Simulation summary

## Mg1 P1 Sb1 Si1 in I2_12_12_1
LDA+SOC results
electron effective mass m*: 0.20 m₀

## B1 In3 P4 in Amm2
v2-sregTM results
remark: doubtful: the gap is so narrow that the bands may be inverted
electron effective mass m*: 0.09 m₀

## cubic antiperovskite Sr3SiO in Pm-3m
HISS+SOC results
electron effective mass m*: 0.08 m₀

## PtPbF6 in R-3
r2SCAN results
electron effective mass m*: 1.21 m₀